the reaction NiCl2* + SiCl3* → NiCl* + SiCl4* on Ni/Si-terminated NiSi(010) (axes b < a < c) was studied in rev-vdW-DF2, where its nickel-chlorine distance in the activated complex (bond being broken) equals 3.87 Å, its Cl-Si separation at the saddle point for the nascent bond equals 2.76 Å, its imaginary frequency of the transition state (magnitude, rigid slab) equals 47 cm⁻¹, its Bader charge on the adsorbate in the transition state (net) equals -1.54 e and its ΔZPE‡ (forward) equals -0.01 eV.

NiCl2* ⟶ NiCl* + Cl* on a 8.7 nm⁻² Cl-precovered, Si-terminated NiSi2(111) surface (A = 1.15 nm²) was studied in rev-vdW-DF2 (remark: the saddle has no imaginary mode on a rigid slab; the surface itself rearranges), where its nickel-chlorine distance in the activated complex (bond being broken) equals 2.65 Å, its Bader charge on the adsorbate in the transition state (net) equals -0.99 e and its ΔZPE‡ (forward) equals -0.02 eV.